DFT results

Crystal & Functional & TS Al···Br distance (bond cleavage) [Å] & abs(ν$_{imag}$) at the TS, rigid slab [cm^-1] & net atomic Bader charges summed over the adsorbate in the transition state [e] & Zero-point energy contribution to the forward activation barrier [eV] \\
\hline
Al(CH$_{3}$)$_{2}$BrCl(a) → Al(CH$_{3}$)$_{2}$Cl(a) + Br(a) on the Al-terminated (110) face of Al$_{3}$Ti & rev-vdW-DF2 & 2.73 & 65 & -0.98 & -0.01 \\